First-principles data

Calculations on the (001) Ce2H(NH2)N2 surface (Pm, no. 6) with r2SCAN+rVV10 yield an E_surf of 0.51 J m⁻².